Simulation summary

According to r2SCAN ΔSCF on r2SCAN+rVV10 geometries, a W atom (in F5W; bonded to 5 F, and to 2 O of the surface) of reacted WF6 (split into F5W (on Al and O) and F (on Al)) on bare amorphous Al2O3 (coverage 0.90 per nm²) (remark: not checked against measurements; one small patch, and a learned potential made the glass; other products may be lower; less sure for a transition metal in a compound) has a W 4f7/2 initial-state shift vs. W bound to 6 F in WF6(g) of -0.34 eV.